{"compound": "Tl₁₁CuPa₄F₃₂", "space_group": "Cm", "method": "PBE0", "ρ [g/cm3]": 6.68, "energy relative to competing phases [meV atom⁻¹]": 17}
{"compound": "CsSe₄S₅", "space_group": "P-1", "method": "r²SCAN+rVV10", "ρ [g/cm3]": 3.50, "energy relative to competing phases [meV atom⁻¹]": 46, "cohesive energy of the solid [eV/atom]": 2.93}
{"compound": "Sc₂(CN₂)₃", "space_group": "R-3c", "method": "r²SCAN", "ρ [g/cm3]": 2.35, "energy relative to competing phases [meV atom⁻¹]": -67, "cohesive energy of the solid [eV/atom]": 6.28}
{"compound": "Ru₂ZrSi", "space_group": "Fm-3m", "method": "r²SCAN", "ρ [g/cm3]": 9.06, "energy relative to competing phases [meV atom⁻¹]": -1, "cohesive energy of the solid [eV/atom]": 6.53}
{"compound": "W₂NiPt₃", "space_group": "Pm", "method": "r²SCAN", "ρ [g/cm3]": 19.28, "energy relative to competing phases [meV atom⁻¹]": 12, "cohesive energy of the solid [eV/atom]": 6.54, "density of states at the Fermi level [per eV per atom]": 0.43}
{"compound": "UNF₃", "space_group": "P2₁2₁2₁", "system": "non-spin-polarized", "method": "r²SCAN+rVV10", "ρ [g/cm3]": 7.87, "cohesive energy of the solid [eV/atom]": 5.58}
{"compound": "rock-salt HoSe", "space_group": "Fm-3m", "method": "r²SCAN", "ρ [g/cm3]": 8.75, "energy relative to competing phases [meV atom⁻¹]": 8, "density of states at the Fermi level [per eV per atom]": 0.46}
{"compound": "Ta₅W₁₇GaTe", "space_group": "I4mm", "method": "r²SCAN", "ρ [g/cm3]": 17.29, "energy relative to competing phases [meV atom⁻¹]": 83, "cohesive energy of the solid [eV/atom]": 7.56, "density of states at the Fermi level [per eV per atom]": 0.41}
{"compound": "Hf₄Os₇Ge₆", "space_group": "Im-3m", "method": "r²SCAN", "ρ [g/cm3]": 15.30, "energy relative to competing phases [meV atom⁻¹]": -5, "cohesive energy of the solid [eV/atom]": 6.70, "density of states at the Fermi level [per eV per atom]": 0.04}
{"compound": "calcite-type InBO₃", "space_group": "R-3c", "method": "r²SCAN+rVV10", "ρ [g/cm3]": 5.54, "energy relative to competing phases [meV atom⁻¹]": -95, "cohesive energy of the solid [eV/atom]": 5.81}
{"compound": "Cu₁₁O₁₂", "space_group": "P-1", "method": "r²SCAN+U+rVV10", "ρ [g/cm3]": 6.11, "energy relative to competing phases [meV atom⁻¹]": 50, "density of states at the Fermi level [per eV per atom]": 0.10}
{"compound": "SrPr2Sc2O7", "space_group": "P21", "method": "r²SCAN+rVV10", "ρ [g/cm3]": 5.66, "energy relative to competing phases [meV atom⁻¹]": 23}